Calculated properties

Within HSE06, KLiWO4 [I-4] (remark: doubtful) is found to have an orientationally averaged effective hole mass (harmonic average) of 5.626 m₀. rhombohedral RbF [R3m, #160] was studied in LDA, where its orientationally averaged effective hole mass (harmonic average) equals 2.741 m₀. Ag2SnSSe2 [Cmc21] was studied in r2SCAN (remark: doubtful: the gap is so narrow that the bands may be inverted), where its orientationally averaged effective hole mass (harmonic average) equals 1.198 m₀. K2CdGeSe3S [Cmm2] was studied in PBEsol (remark: doubtful), where its orientationally averaged effective hole mass (harmonic average) equals 0.752 m₀. Within r2SCAN, orthorhombic ZnSiN₂ is found to have an orientationally averaged effective hole mass (harmonic average) of 1.177 m₀. Within r2SCAN, MgTa2O6 [P42/mnm] (-3% uniaxial strain along [110]) is found to have an orientationally averaged effective hole mass (harmonic average) of 1.828 m₀, an energy relative to the unstrained structure of 12.71 meV/atom and a uniaxial stress σ (positive in tension) of -12.14 GPa. Within vdW-DF-cx, PSF3 [Pmn21] (at 4 GPa) is found to have an orientationally averaged effective hole mass (harmonic average) of 1.605 m₀. C4H4GaI3N2 [P-1] (-1.2% biaxial strain in the (010) plane) was studied in r2SCAN+D4 (remark: doubtful), where its orientationally averaged effective hole mass (harmonic average) equals 1.992 m₀. MgZnSe2 [Pmc21] was studied in PBEsol, where its orientationally averaged effective hole mass (harmonic average) equals 0.379 m₀. Within PBEsol, monoclinic Cd₆S₂Se₃Te [Pm, #6] (ε = +1.6% along [001], all other strain components zero) (remark: doubtful: the gap is so narrow that the bands may be inverted) is found to have an orientationally averaged effective hole mass (harmonic average) of 0.147 m₀. tetragonal NaLaSn₂O₆ [P4/mmm, #123] was studied in r2SCAN+rVV10 (remark: doubtful), where its orientationally averaged effective hole mass (harmonic average) equals 1.978 m₀. wolframite-type InVO₄ (+0.8% isotropic strain within the (001) plane) was studied in PBEsol, where its orientationally averaged effective hole mass (harmonic average) equals 1.165 m₀, its energy relative to the unstrained structure equals 1.006 meV/atom and its mean in-plane stress σ∥ (positive = tensile) equals 2.091 GPa. Within r2SCAN, rhombohedral K₄CuBr₅ [R3m, #160] is found to have an orientationally averaged effective hole mass (harmonic average) of 3.400 m₀. Within GAM, triclinic C₂₂H₂₄S₂ [P1̄, #2] (under 1 GPa) (remark: doubtful) is found to have an orientationally averaged effective hole mass (harmonic average) of 3.266 m₀. monoclinic ordered PbS₀.₂₅Se₀.₅Te₀.₂₅ [P2/m, #10] was studied in r2SCAN (remark: doubtful), where its orientationally averaged effective hole mass (harmonic average) equals 0.122 m₀. tetragonal Mg₂GeO₄ [I4/mmm, #139] (under 16 GPa) was studied in vdW-DF-cx, where its orientationally averaged effective hole mass (harmonic average) equals 1.220 m₀. tetragonal Cs₂N₃I [P4/mbm, #127] (cell parameters taken from Cs₂N₃Br) was studied in r2SCAN (remark: doubtful), where its orientationally averaged effective hole mass (harmonic average) equals 1.556 m₀. tetragonal YCdAsO [P4/nmm, #129] was studied in LDA (remark: doubtful), where its orientationally averaged effective hole mass (harmonic average) equals 0.255 m₀. tetragonal Li₂GeI₄ [I4/mmm, #139] was studied in SCAN, where its orientationally averaged effective hole mass (harmonic average) equals 0.146 m₀. Within PBEsol, trigonal ordered W₀.₅Mo₀.₅S₀.₂₅Se₁.₇₅ [P3m1, #156] (+1.5% isotropic strain within the (0001) plane) (remark: doubtful: the gap is so narrow that the bands may be inverted) is found to have an orientationally averaged effective hole mass (harmonic average) of 0.993 m₀. Cs2ZnI4 [P21/m] was studied in PBEsol, where its orientationally averaged effective hole mass (harmonic average) equals 0.681 m₀, its Hill-averaged shear modulus GH equals 3.87 GPa, its E_Hill equals 10.00 GPa, its Poisson's ratio (Voigt–Reuss–Hill average) equals 0.292 and its longitudinal wave speed cL in a polycrystal equals 1.730 km/s. Within SCAN, RbIBr2 [R-3m] (on the lattice of KIBr2) is found to have an orientationally averaged effective hole mass (harmonic average) of 1.840 m₀. rhombohedral Cs₃Rb₂CuBiSb [R3m, #160] (under 6 GPa) was studied in BEEF-vdW, where its orientationally averaged effective hole mass (harmonic average) equals 0.914 m₀. Within HSE06, trigonal RaAs₂O₆ [P3̄1m, #162] (remark: doubtful) is found to have an orientationally averaged effective hole mass (harmonic average) of 1.794 m₀.